Computed values

* cyclo[CH2CH2CH2CHCH]* on Si-terminated CoSi2(111): rev-vdW-DF2 (remark: this method missed its lab check) adsorption energy E_ads (negative = bound) -0.77 eV, ΔE_form (ref. CH4(g) and H2(g)) 4.04 eV
* clean (010)-oriented NiSi surface (Pnma convention, b shorter than a and c), Cl atom (in Cl3Ti; bonded to Ti, and to Ni of the surface) of reacted TiCl4 (split into Cl3Ti (on Ni and Si) and Cl (on Si)), areal coverage of 0.89 per square nanometer: RPBE ΔSCF on r2SCAN+rVV10 geometries (remark: not checked against measurements; the thin slab distorts; the surface is metastable, as it has a lower form; other products may be lower) BE(Cl 2p3/2) + Φ(adsorbate-free surface) − BE(Cl 2p3/2, Cl bonded to Ti in TiCl4 gas) -2.90 eV
* indium zinc oxide (amorphous, 1 In per 1 Zn), Zn atom (with a share of the trapped electrons; neighbours O at 1.98, 2.06 and 2.10 Å; nearest metal Zn at 2.62 Å; 4.12 Å from the defect) at interstitial H (charge -1; as a hydroxyl; nearest metals Zn at 2.0 Å, In at 2.4 Å, In at 2.7 Å, In at 2.7 Å and In at 3.0 Å): HSE06 ΔSCF on r2SCAN geometries (remark: not checked against measurements; a learned potential made the glass; metals trap two of the electrons, and in HSE06 such forms are almost never as stable as charge +1; without the cell's charged background, about 0.2 eV higher per unit of positive charge) Zn 2p BE shift vs. mean Zn BE of the defect-free film 0.12 eV
* methylated amorphous SiO2 (a model of SiOCH), with 2.8 Si-CH3 and 1.4 OH per nm², reaction O-H* + AlMe3 → O-AlMe2* + CH4 (AlMe3 = trimethylaluminium), 1.45 nm² cell, gas at 10 Pa: transition-state theory on r2SCAN+rVV10 (remark: this method missed its lab check on sticking probabilities; one patch of a glass that a learned potential made; the slab may have a lower form) Arrhenius activation energy for reaction from the adsorbed state (250 °C) 0.31 eV, log10 of the prefactor of the reaction from the adsorbed state in s⁻¹ at 250 °C 12.7, log10 of the forward rate constant from the adsorbed state (s⁻¹) at 250 °C 9.8, log kb (base 10, backward reaction, s⁻¹) at 250 °C -4.2, lg of the reactive collision probability at the surface at 250 °C -0.1
* freestanding ZrO2 membrane with (001) faces and 8 cation layers, derived from the monoclinic P21/c polymorph, 2 O per face in a 27 Å² surface unit cell, each replaced with 2 F: HSE06 on r2SCAN+rVV10 geometries (remark: not checked against measurements) surface energy γ (mean of both faces, relative to the crystal and free HF and H2O at 0 K) -0.97 J/m2, E_rel w.r.t. bulk monoclinic P21/c, HF(g) and H2O(g) at 0 K -204.3 meV per cation, E(products) − E(reactants) per O replaced by 2 F when the clean slab reacts with HF and liberates H2O -2.057 eV, magnitude of the vacuum-level step across the film 0.00 eV, ionisation potential shift relative to the clean slab (measured from the bulk valence band maximum, averaged over the two faces) 1.86 eV
* Ga,Sc-codoped polar orthorhombic (Pca2_1) Hf0.5Zr0.5O2 with Ga on 3.12% and Sc on 3.12% of the cation sites and compensating vacancies on 1.56% of the O sites, all stresses relaxed to zero, one SQS model Hf15Zr15GaScO63, homogeneous (not domain-wall) switching with polar and spacer layers swapped: r²SCAN (remark: the same calculation in r2SCAN+rVV10 missed its lab check; another path to the same state is lower; real films switch at far lower fields) theoretical intrinsic coercivity from the steepest slope of the polarization-reversal path, forward 13.6 MV/cm, intrinsic switching field from the maximum slope of the energy path, backward 10.9 MV/cm
* dissociative attachment of a free electron to an isolated MoBr molecule producing Mo and Br⁻: CCSD(T)//ωB97X-D3(BJ) (remark: not checked against measurements) thermochemical reaction threshold ΔE(0 K) -0.10 eV
* OSG network (SiCOH) of composition Si32C16O48H32 whose bridging units are 25% CH2, reaction Si-O + HF → Si-F + H-O of one molecule with one Si-O bond, for one 1.63 Å Si–O bond selected for low transition-state energy, attacked Si coordinated by 3 O and 1 C, leaving O by 2 Si, Si–O–Si angle 138°: PBE0-D3(BJ) on r2SCAN+rVV10 geometries (remark: not checked against measurements; the glass is a bond-switching model) pre-reactive complex energy relative to the separated reactants (free molecule and empty glass) -0.44 eV